Calculated properties

HSE06 hybrid DFT predicts that As on O's site in monoclinic HfO2 [P21/c] (on the 4e site with 3 Hf + 1 O neighbours at a mean 2.19 Å) has a distance between As and its nearest neighbor O in the +7 charge state of 1.74 angstrom and a displacement of As from the lattice site in charge state +7 of 2.57 angstrom.